Calculated properties

* As₂S₅ (Fdd2): G₀W₀@r2SCAN (with r2SCAN's spin-orbit coupling added) smallest direct bandgap in single-shot GW (G₀W₀) with spin–orbit effects 3.58 eV, theoretical energy of the minimum direct gap above Eg in G₀W₀ with SO coupling 0.12 eV
* Cd2Zn2TeSe3 (C2): G₀W₀@r2SCAN (with r2SCAN's spin-orbit coupling added) smallest direct bandgap in single-shot GW (G₀W₀) with spin–orbit effects 1.84 eV, theoretical energy of the minimum direct gap above Eg in G₀W₀ with SO coupling 0.00 eV
* AgMgGaTe3 (Cc): G₀W₀@r2SCAN (with r2SCAN's spin-orbit coupling added) smallest direct bandgap in single-shot GW (G₀W₀) with spin–orbit effects 1.69 eV, theoretical energy of the minimum direct gap above Eg in G₀W₀ with SO coupling 0.00 eV
* AlLiRb₂F₆ (Fm3̄m): G₀W₀@r2SCAN (with r2SCAN's spin-orbit coupling added) smallest direct bandgap in single-shot GW (G₀W₀) with spin–orbit effects 12.61 eV, theoretical energy of the minimum direct gap above Eg in G₀W₀ with SO coupling 0.00 eV